rhombohedral In2MgSe4 (R-3m, #166) by G0W0@r2SCAN (with r2SCAN's spin-orbit coupling added) → theoretical minimum direct band gap (G0W0+SOC) 1.61 eV, theoretical direct QP gap minus fundamental QP gap (G_0W_0, SOC included) 0.00 eV
rhombohedral Al4NiLaGe2 (R-3m, #166) by r²SCAN → density 4.80 g/cm³, energy above the lowest-energy combination of other phases -25 meV atom⁻¹, cohesive energy 4.41 eV/atom, electronic density of states at the Fermi level N(EF) 0.18 per eV per atom
CsAsH2 (P4/mbm) by r2SCAN+rVV10 → net spin moment 0.00 μB per atom
cubic Pb2Rb2O3 (I213, #199) by HSE06 → theoretical minimum vertical gap between the valence and conduction bands 2.57 eV
SrIrPb3 (I4mm) by r²SCAN → net spin moment 0.00 μB per atom
monoclinic SeO2 (P21, #4) by r2SCAN+rVV10 → density 4.15 g/cm³, cohesive energy 3.50 eV/atom; vs experiment: SeO2 (selenolite, tetragonal, P42/mbc): density 4.161 g/cm³ (299 K, X-ray diffraction)
tetragonal Sr6Si2C (I4/m, #87) by r²SCAN → net spin moment 0.00 μB per atom
monoclinic NbNaB2O6 (Cc, #9) by r2SCAN+rVV10 → static εr 10.7
rhombohedral LiSbTe2 (R-3m, #166), temperature: 600, carriers: holes, doping: 19 by AMSET in r2SCAN with spin-orbit coupling → AMSET thermopower at 600 K for 10¹⁹ cm⁻³ hole doping 439 uV/K
hexagonal SrO (P-6m2, #187) by r2SCAN, of the electrons alone, at long wavelengths → real part of the refractive index 1.906, birefringence magnitude 0.071; vs experiment: SrO (rock-salt, Fm-3m): refractive index 1.87 (at 589 nm)
hexagonal InTi2B2 (P-6m2, #187) by r²SCAN → net spin moment 0.00 μB per atom
BaGaO(BO3) (P3) by PBE0 → theoretical VBM–CBM gap 5.76 eV
Sr2NI (R-3m) by r2SCAN+rVV10 → electron density-of-states effective mass 1.24 m_e, electron effective mass in the lightest direction 0.48 m_e, electron effective mass in the heaviest direction 0.57 m_e, splitting between the lowest and next conduction bands at the conduction band minimum 1.33 eV, hole density-of-states effective mass 23.03 m_e, hole effective mass in the lightest direction 7.50 m_e
orthorhombic TaAg2RbSe4 (Ama2, #40), element: Rb by r2SCAN+rVV10 → lowest phonon frequency among zone-center optical and cell-doubling modes (dispersion-corrected r2SCAN) -18 1/cm
orthorhombic Al2MgF8 (C222, #21) by r2SCAN+rVV10 → average volume per atom 13.4 Å³/atom
tetragonal Ba5Na21B24 (P4/mmm, #123), wavelength: 800, thickness: 10 by r2SCAN, for the best-conducting or the mean polarisation (remark: above a zero of ε1 at 2.77 eV that is too damped to count) → lowest plasmon resonance energy (max-conductivity or avg. polarization) 9.19 eV